Computed values

Task: estimate the r²SCAN on HSE06 geometries result for Fe substituting for Si (Fe_Si) in 4H-SiC (4H, q = +2, S = 1, Si(h) site, approx. C_3v) (remark: may be spin-contaminated).
Answer: N↑ − N↓ summed over all C atoms -0.49 electrons, N↑ − N↓ summed over all Fe atoms 2.31 electrons and N↑ − N↓ summed over all Si atoms 0.18 electrons